Calculated properties

compound	space group	theory	remark	energy of mixing from PbSe and PbTe in the Fm-3m structure [meV/atom]
cubic ordered PbTe₀.₇₅Se₀.₂₅	No. 221	PBE	doubtful: the cell and its end members may not have kept one structure	21.75